| Formula | Space group | System | Method | Remark | Result |
|---|---|---|---|---|---|
| CoIrCuZn | F-43m | - | DFT-LDA | - | DOS within ~0.2 eV of EF 0.708 states/eV per atom; avg. Fermi velocity vF 3.156 10⁵ m/s; DOS spin polarization near EF -54.67 %; highest spin moment of any atom 1.589 μ_B |
| NiMnCoFe₃ | P4mm | - | rMS-RPBEl | - | DOS within ~0.2 eV of EF 0.983 states/eV per atom; DOS spin polarization near EF -37.54 %; highest spin moment of any atom 2.898 μ_B |
| TaAl₂C₂ | Immm | under 3 GPa pressure | DFT-LDA | - | DOS within ~0.2 eV of EF 0.426 states/eV per atom |
| Ga₂Ir₂ZrHfMg₂ | P-4m2 | - | PBEsol+SOC | - | DOS within ~0.2 eV of EF 0.425 states/eV per atom |
| Pt₃WTi₂ | P3m1 | under 12 GPa pressure | GGA-PBEsol | doubtful: the average over energy may be far from the value at the Fermi level itself, and can even change the other way | DOS within ~0.2 eV of EF 1.072 states/eV per atom |
| Ag2AuSb4 | C2/m | +1% biaxial strain in the (001) plane | r²SCAN+SOC | - | DOS within ~0.2 eV of EF 0.471 states/eV per atom |
| ScNi4Zn | F-43m | - | DFT-LDA | - | DOS within ~0.2 eV of EF 0.640 states/eV per atom |
| RuW | Imma | - | BEEF-vdW | - | DOS within ~0.2 eV of EF 1.080 states/eV per atom; avg. Fermi velocity vF 3.133 10⁵ m/s |
| Cu₂Fe₃Ir₃ | Cmmm | (001) biaxial strain, ε∥ = -3.6%, ε⊥ = 0 | GGA-PBEsol | - | DOS within ~0.2 eV of EF 0.922 states/eV per atom; DOS spin polarization near EF -4.28 %; highest spin moment of any atom 2.345 μ_B; total energy per atom referenced to zero strain 60.72 meV per atom; ⟨σ∥⟩ (tension positive) -23.99 GPa |
| Ti3Co2Cu | P4/mmm | +1.5% shear strain between [001] and [100] | HSE | - | DOS within ~0.2 eV of EF 0.843 states/eV per atom; total energy per atom referenced to zero strain 4.986 meV per atom; τ_shear 0.748 GPa |
| BeCa₃Ge₆ | Pm | - | r²SCAN-L | - | DOS within ~0.2 eV of EF 0.318 states/eV per atom |
| V2MoSe4Te2 | P-6m2 | - | r²SCAN+rVV10 | - | DOS within ~0.2 eV of EF 0.253 states/eV per atom; DOS spin polarization near EF 28.96 %; highest spin moment of any atom 1.198 μ_B |
| YPdAu4 | F-43m | - | WC | - | DOS within ~0.2 eV of EF 0.546 states/eV per atom |
| ordered TiS₁.₅Te₀.₅ | P3m1 | under 2 GPa pressure | optB88-vdW | - | DOS within ~0.2 eV of EF 0.371 states/eV per atom |
| Sc4N | Cmce | - | TM | - | DOS within ~0.2 eV of EF 1.746 states/eV per atom |
| MgLi3 | Pm-3m | - | r²SCAN | - | DOS within ~0.2 eV of EF 0.443 states/eV per atom |